Formula, Space group, System, Functional, Remark, Result
acetylacetone (Hacac) adsorbed on the Co(0001) surface, -, Hacac: acetylacetone (enol), detailed balance with unit sticking on rev-vdW-DF2, this method missed its lab check on binding energies, log10 of the desorption rate constant in s⁻¹ at 200 °C 7.3; log10 of the desorption rate constant in s⁻¹ at 300 °C 9.3; log10 of the desorption rate constant in s⁻¹ at 400 °C 10.7
"TaN(100) (cubic, clean, distorted)", -, "surface Ta atom (bonded to 5 N, and to O of the adsorbate; 0.7 Å below the adsorbate-free surface's top heavy atom; one of 2 alike) beside intact adsorbed acetylacetone (enol), surface concentration Γ = 0.65 nm⁻²", RPBE ΔSCF on r²SCAN+rVV10 geometries, "its lab check passed, but had no case like this; the thin slab distorts; the surface is metastable, as it has a lower form; the slab is probably too thin, so it may be 0.4 eV off; at best metastable, as a reacted form is lower", Ta 4f7/2 relative binding energy (substrate line set to zero) 0.05 eV
oxygen vacancy (V_O) in the vicinity of the HfO2/Si(001) interface, -, "amorphous HfO2 side, 1.1 Å from Si/HfO2 interface 1 at the upper Si(001) face, site with 2 Hf and 1 Si as bonded neighbors", TASK, one site in one model; shallow levels aren't counted, equilibrium charge state for any Fermi level position in the Si gap 0.00 e
alpha-PdBi2, C2/m, "r2SCAN structure, axes b < c < a", r²SCAN + spin-orbit coupling + Boltzmann transport with a constant relaxation time, the same calculation in r2SCAN missed its lab check on Hall coefficients for a constant mean free path, direction-averaged initial slope dρ_H/dB of the ordinary Hall resistivity at 295 K (negative if electron-like) 0.178 ×10⁻¹⁰ m³/C
one Ni atom on free-standing monolayer 1H-MoSe2 with one Se vacancy in the upper face, -, -, r²SCAN+rVV10, not checked against measurements, "top-to-bottom penetration barrier (E_b) from the as-landed adsorbed state 2.58 eV; through-layer migration barrier for an atom landing on the lower face, relative to its landing site 1.14 eV"
amorphous In-Ga-O with In:Ga = 1:2, -, "O atom (bonded to 2 In and 2 Ga; 3.68 Å from the defect) at an O vacancy (charge +2; the missing O was bonded to 2 In and 1 Ga; nearest metals Ga at 2.1 Å, In at 2.4 Å, In at 2.7 Å, Ga at 3.0 Å and Ga at 3.4 Å)", HSE06 on r²SCAN geometries, such values missed their lab check; a learned potential made the glass, oxygen-17 quadrupolar coupling C_Q 2.64 MHz
"H-covered Si0.75Ge0.25(001)-2×1, strained to the lattice of Si (−1.0%)", -, "reaction Si2H6(g) + H* → SiH3* + SiH4(g) (exchange with a surface group; the molecule's Si atom gives one of its own H atoms to the leaving group, and takes the surface's) at a surface Si atom, 2.36 nm² cell", rev-vdW-DF2//r²SCAN+rVV10, not checked against measurements; one random arrangement of the alloy, "ΔE_ads before reaction (negative if bound) -0.35 eV; reaction energy after desorption of the gaseous product, relative to the separated reactants -0.32 eV; energy of reaction from isolated reactants to adsorbed products, before any product desorbs -0.47 eV; energy needed to release the adsorbed product into the gas phase 0.15 eV"
S replacing Si at the (111) twin boundary in NiSi with the MnP structure, -, solute coverage of one atom per 1.14 nm², RPBE, not checked against measurements, "minimum segregation energy over all sites, relative to a substitutional site in bulk NiSi (negative if bound) -0.49 eV"
(001)-oriented SrRuO3/P4mm-PbTiO3/SrRuO3 heterostructure with SrO-terminated electrodes under short-circuit boundary conditions, -, "17 cation planes thick, ending in TiO2, cubic perovskite SrRuO3 strained to fit the film, abrupt single-domain model, with Sn in place of all the outermost cations at its top interface", spin-polarized r²SCAN+rVV10 on geometries relaxed without spin, not checked against measurements, energy of the up-polarized state relative to the down-polarized state 0.39 J m-2
the gas-phase reaction CH2CNH → CH2CN + H, -, -, a collision-limit estimate on ωB97M-V//PBE0-D3(BJ) with Lindemann falloff, not checked against measurements, "log10(k_max / s⁻¹) at 300 °C in 100 Pa N2, with k_max an upper bound on the rate constant -12.8"
HCN* → CN* + H* on Rh(111), -, -, optB88-vdW//rev-vdW-DF2, not checked against measurements, reaction energy for separately adsorbed reactants and products 0.05 eV
the aqueous equilibrium [B(OH)4]⁻ + H4SiO4 ⇌ [B(H3SiO4)(OH)3]⁻ + H2O, -, "ligand, in any protonation state: silicate", PBE0-D3(BJ)/SMD//B3LYP-D4 with no outer waters, "not checked against measurements, and ωB97M-V/SMD's mean absolute error on binding constants is 8.1 log units", base-10 logarithm of the equilibrium constant at 25 °C 2.1
"InGaZnO4 (amorphous, quench rate = 270 K/ps)", -, "Zn atom (bonded to 4 O; to 5 O without the defect; 1.73 Å from the defect) at an O vacancy holding one H (charge -1; as H on metal; the missing O was bonded to 2 In and 1 Ga; nearest metals Zn at 1.7 Å, In at 2.0 Å, In at 2.5 Å, Zn at 3.0 Å and Ga at 3.5 Å)", DFT (r2SCAN), "not checked against measurements; a learned potential made the glass; it may ionize in a larger cell; metals trap two of the electrons, and in HSE06 such forms are almost never as stable as charge +1; without the cell's charged background, about 0.2 eV higher per unit of positive charge; with the core hole its sign may differ", Zn 1s XPS binding energy shift (initial-state approximation) referenced to the mean of all Zn sites in the defect-free film 0.43 eV; change in the atom's initial-state Zn 1s binding energy on introducing the defect 0.80 eV
gaseous SiHClBr2⁻, -, "doublet, anion of: dibromochlorosilane", ωB97X-D3(BJ), -, θ_Cl-Si-H 103 deg
H-passivated Ge(100)-2×1 with each dimer atom bonded to one H, -, "reaction Ge-H* + SiH3Cl → Ge-SiH2Cl* + H2, supercell area 1.28 nm², p_gas = 10 Pa", transition-state theory on HSE06-D3(BJ)//r²SCAN+rVV10, r2SCAN+rVV10 missed its lab check on sticking probabilities; with estimated vibrations, "lg(r_net / s⁻¹) per site, competing pathways excluded, T = 150 °C -17.3; lg(r_net / s⁻¹) per site, competing pathways excluded, T = 250 °C -13.8; lg(r_net / s⁻¹) per site, competing pathways excluded, T = 350 °C -11.4; lg(r_net / s⁻¹) per site, competing pathways excluded, T = 450 °C -9.6"
O2 adsorbed on Pt(111), -, -, r²SCAN+rVV10//rev-vdW-DF2, the same calculation in rev-vdW-DF2 missed its lab check on binding energies, Gibbs free energy change on adsorption (harmonic) at 200 °C and 10 Pa 0.30 eV; Gibbs free energy change on adsorption (harmonic) at 300 °C and 10 Pa 0.55 eV; Gibbs free energy change on adsorption (harmonic) at 400 °C and 10 Pa 0.80 eV
Si(111) whose top-layer Si atoms each carry one F, -, "etch step (*Si)3Si• + SF6(g) → (*Si)3SiF + SF5(g) (the dangling bond taking F from SF6), A = 1.15 nm² per surface cell", RPBE//r²SCAN+rVV10, not checked against measurements, "adsorption energy of the reactant in the initial state, negative when bound 0.13 eV; ΔE_r from isolated reactants to desorbed products -1.64 eV; energy of reaction from the isolated reactants to the adsorbed products, without desorption -1.59 eV; energy of the desorbed gaseous product relative to its adsorbed state -0.04 eV"
reaction AlCpCl* → AlCl* + (Cp)* on Al/Ir-terminated IrAl(110), -, -, rev-vdW-DF2, this method missed its lab check, activation energy from the adsorbed reactant 0.44 eV
reaction of adsorbed AlH(CH3)2Cl with adsorbed Ti(CH3)Cl2 to give adsorbed Al(CH3)2Cl and adsorbed TiH(CH3)Cl2 on Al-terminated γ-TiAl(110), -, -, optB88-vdW//rev-vdW-DF2, this method puts whole depositions too far uphill; a bond is so stretched that an adsorbate may be little more than its pieces, reaction energy for separately adsorbed reactants and products -0.54 eV
β-Si3N4(0001) with 6.0 NH2 and 6.0 NH per nm², -, "reaction N-SiCl3* + H → N-SiCl2* + HCl (ligand's removal by a hydrogen atom; following N-H* + SiCl4 → N-SiCl3* + HCl; the grafted Si is bonded to one NH of the surface), 1.50 nm² cell", transition-state theory on rev-vdW-DF2//r²SCAN+rVV10, not checked against measurements; a lower path may exist, "log rate (base 10, s⁻¹ per free site) with the gas at 1 Torr as the initial state, at 100 °C 1.0; log rate (base 10, s⁻¹ per free site) with the gas at 1 Torr as the initial state, at 200 °C 1.9; log rate (base 10, s⁻¹ per free site) with the gas at 1 Torr as the initial state, at 300 °C 2.6; log rate (base 10, s⁻¹ per free site) with the gas at 1 Torr as the initial state, at 400 °C 3.0"
gaseous SiCl3, -, name: silicon trichloride, ωB97X-D3(BJ), -, stockholder (Hirshfeld) charge on Si 0.29 e; Hirshfeld (stockholder) charge of each Cl atom -0.10 e; net Hirshfeld spin population at the Si site 0.67; Hirshfeld spin population on each Cl atom 0.11
Pca2_1 Hf0.5Zr0.5O2 (010) slab in vacuum (6 cation layers), -, "polar axis c, Hf and Zr in alternate planes, in-plane lattice relaxed, with areas as cut, bare", r²SCAN+rVV10, not checked against measurements, "mean cation Bader charge Q_B in cation layer 1 from the surface, averaged over the upper and lower faces 2.58 e; mean cation Bader charge Q_B in cation layer 2 from the surface, averaged over the upper and lower faces 2.66 e; mean cation Bader charge Q_B in cation layer 3 from the surface, averaged over the upper and lower faces 2.67 e"
NbI* + H* → Nb* + HI* step on the Si-terminated (10-12) facet of NbSi2, -, -, harmonic transition-state theory on rev-vdW-DF2, this method missed its lab check on barriers; the surface itself rearranges, "log10 of the site-normalized backward rate constant in s⁻¹ at unit coverages, 300 °C 11.8"
CHC(O)O* → CC(O)O* + H* on Mo(110), -, -, rev-vdW-DF2, this method missed its lab check, activation energy from the adsorbed reactant 0.76 eV